DFT results

TiMo2Ge6 (space group C222) was studied in r2SCAN, where its electrons per atom (filled shells, Ge 4p) equals 2.6 and its band centre from the Fermi level (filled shells, Ge 4p) equals -4.52 eV.

Within r2SCAN, Ga3Cu12Mn (space group #123) is found to have an electrons per atom (filled shells, Mn 3d) of 5.5, a band centre from the Fermi level (filled shells, Mn 3d) of -3.39 eV, an electrons per atom (filled shells, Cu 3d) of 9.7, a band centre from the Fermi level (filled shells, Cu 3d) of -3.36 eV, an electrons per atom (filled shells, Ga 4s) of 1.4 and a band centre from the Fermi level (filled shells, Ga 4s) of -7.19 eV.

Within r²SCAN+rVV10, C16H6Cu2N16 (space group P21/c) is found to have an electrons per atom (filled shells, Cu 3d) of 9.2, a band centre from the valence band top (filled shells, Cu 3d) of -2.24 eV, an electrons per atom (filled shells, C 2p) of 2.3, a band centre from the valence band top (filled shells, C 2p) of -5.28 eV, an electrons per atom (filled shells, N 2p) of 3.7 and a band centre from the valence band top (filled shells, N 2p) of -3.99 eV.

Within r2SCAN, lomonosovite (Na5Ti2Si2O13P) is found to have an electrons per atom (filled shells, O 2p) of 5.1 and a band centre from the valence band top (filled shells, O 2p) of -2.69 eV.

InRuCoTa (space group #216) was studied in r2SCAN, where its electrons per atom (filled shells, In 5s) equals 1.1, its band centre from the Fermi level (filled shells, In 5s) equals -7.19 eV, its electrons per atom (filled shells, In 5p) equals 2.5 and its band centre from the Fermi level (filled shells, In 5p) equals -3.73 eV.

Within r2SCAN, La2Sr2O5 (space group #64) is found to have an electrons per atom (filled shells, La 5d) of 1.2, a band centre from the valence band top (filled shells, La 5d) of -1.83 eV, an electrons per atom (filled shells, La 4f) of 0.2, a band centre from the valence band top (filled shells, La 4f) of -1.03 eV, an electrons per atom (filled shells, O 2p) of 5.0 and a band centre from the valence band top (filled shells, O 2p) of -1.23 eV.

Within r2SCAN, AuPd3La4 (space group #25) is found to have an electrons per atom (filled shells, La 5d) of 2.1, a band centre from the Fermi level (filled shells, La 5d) of -2.09 eV, an electrons per atom (filled shells, La 4f) of 0.2, a band centre from the Fermi level (filled shells, La 4f) of -2.17 eV, an electrons per atom (filled shells, Pd 4d) of 9.2 and a band centre from the Fermi level (filled shells, Pd 4d) of -3.32 eV.

Within r2SCAN, Pd4La2Si3P (space group #99) is found to have an electrons per atom (filled shells, Si 3p) of 2.8, a band centre from the Fermi level (filled shells, Si 3p) of -3.38 eV, an electrons per atom (filled shells, P 3p) of 3.6 and a band centre from the Fermi level (filled shells, P 3p) of -4.04 eV.

Within r2SCAN, Zn2PtPd9 (space group #123) is found to have an electrons per atom (filled shells, Pd 4d) of 9.3, a band centre from the Fermi level (filled shells, Pd 4d) of -2.61 eV, an electrons per atom (filled shells, Pt 5d) of 9.0, a band centre from the Fermi level (filled shells, Pt 5d) of -2.75 eV, an electrons per atom (filled shells, Zn 3d) of 10 and a band centre from the Fermi level (filled shells, Zn 3d) of -6.92 eV.

Within r2SCAN, La4PtGa (space group P21/m) is found to have an electrons per atom (filled shells, Ga 4s) of 1.3, a band centre from the Fermi level (filled shells, Ga 4s) of -5.76 eV, an electrons per atom (filled shells, Ga 4p) of 2.2 and a band centre from the Fermi level (filled shells, Ga 4p) of -1.12 eV.

RuCo2Zr6 (space group #71) was studied in r2SCAN, where its electrons per atom (filled shells, Zr 4d) equals 3.1, its band centre from the Fermi level (filled shells, Zr 4d) equals -1.94 eV, its electrons per atom (filled shells, Co 3d) equals 7.9, its band centre from the Fermi level (filled shells, Co 3d) equals -2.00 eV, its electrons per atom (filled shells, Ru 4d) equals 7.4 and its band centre from the Fermi level (filled shells, Ru 4d) equals -2.39 eV.

Within r2SCAN, Sn2Cu9Y (space group #127) is found to have an electrons per atom (filled shells, Sn 5p) of 3.3 and a band centre from the Fermi level (filled shells, Sn 5p) of -3.68 eV.